Computed values

Crystal & Space group & Case & Theory & Remark & Result \\
\hline
ordered Ge$_{0.5}$Si$_{0.5}$O$_{2}$ & P2$_{1}$ & -3.6% biaxial strain in the (100) plane & DFT (PBE) & doubtful & average nearest-neighbour interatomic distance 1.685 angstrom; d$_{min}$(Ge–first shell) 1.767 angstrom; longest Ge–neighbour distance in the first coordination sphere 1.780 angstrom; strain component in the direction normal to (100) 0.680 % \\
Ba5Co2SbO10 & P1 & - & PBE+U & - & total magnetic moment per atom 0.28 Bohr magnetons per atom \\
1T-niobium(IV) selenide & - & on the lattice of CrSe2 & rVV10 & - & near-Fermi-level density of states (DOS, window half-width ≈ 0.2 eV) 0.725 states/eV per atom; average band velocity magnitude at E$_{F}$ 3.915 10⁵ m/s \\
C3 Si1 & Pmm2 & - & PBE+D3 & - & theoretical band-gap energy 0.00 eV \\